Simulation summary

- Al<sub>4</sub>Cu<sub>5</sub>Ir (010) surface [No. 12], 4.0 Å film: DFT (r2SCAN) density of electronic states g(E) within roughly 0.2 eV on either side of the Fermi level 0.557 states/eV per atom
- Pt<sub>3</sub>S<sub>2</sub>Se<sub>6</sub>Sn [No. 156], Sb on the Se site (site 6 of 6), 1 in 24: DFT (r2SCAN) (remark: doubtful: it includes the strain energy of another functional's geometry) substitutional energy 0.48 eV
- tantalum arsenide (110) surface [No. 109], 6.1 Å film: DFT (r2SCAN) ionization potential 4.13 eV
- Bi<sub>6</sub>SSb<sub>2</sub>SeTe<sub>10</sub> [No. 1]: PET-OMat-S+D3(BJ) (machine-learned potential) cell volume per atom 32.5 A^3/atom
- magnesia [No. 225], Cu on the Mg site, 1 in 16: LDA (VWN) total magnetic moment per cell 1 μ_B, maximum local spin moment 0.603 μ_B
- indium monosulfide [No. 187]: HSE06+D3(BJ) calculated E<sub>g</sub> 1.63 eV; vs experiment: InS (orthorhombic, Pnnm): band gap = 1.9 eV
- Sn2ZrTiO6 [R3m], Hf substituting for Zr, 1 in 4: PET-OMat-S+D3(BJ) (machine-learned potential) substitutional energy -0.38 eV
- hafnium trialuminide [No. 12], Ga on the Al site (site 1 of 3), 1 in 24: DFT-PBEsol length of lattice vector a 5.600 Å, b 5.602 Å, c-axis length 8.997 Å, average distance from the dopant site to its 12 nearest neighbors 2.878 Å, relative change in mean atomic volume -0.089 %
- zirconium oxide (100) surface [No. 137], 9.0 Å film: DFT (LDA) CBM depth below vacuum 2.49 eV; vs experiment: ZrO2 (phase not stated): electron affinity = 2.5 eV
- Br<sub>5</sub>ClGeHg, 2D sheet: HSE06@PBE calculated E<sub>g</sub> 2.55 eV
- TaMoSe3Te [P3m1]: PBE+D3(BJ) length of lattice vector a 3.408 Å, c-axis length 12.84 Å
- Cl<sub>2</sub>KTl (10-10) surface [No. 164], 15.0 Å film: DFT-PBEsol CBM depth below vacuum 2.51 eV
- KHS [P21/m], (010) surface, 9.7 Å film: DFT-PBEsol surface energy per unit area 0.23 J m-2
- magnesium metatitanate (001) surface [No. 12], 12.7 Å film: SevenNet-l3i5+D3(BJ) (machine-learned potential) surface energy per unit area 0.96 J m-2
- silicon carbide (100) surface [No. 51], 6.0 Å film: DFT-PBEsol workfunction 4.39 eV; vs experiment: SiC (phase not stated): work function = 4.4 eV
- Mo<sub>2</sub>SSe<sub>2</sub>Te, 2D sheet: DFT-PBEsol CBM depth below vacuum 3.75 eV